Computed values

rev-vdW-DF2 predicts that HCOO adsorbed on Ru(0001) precovered with 1.9 (EtCp) per nm² (1.59 nm² cell) (remark: this method missed its lab check on clean surfaces; the clean surface's cell may differ in width) has a change in adsorption energy from the clean surface (positive if weaker) of -0.16 eV.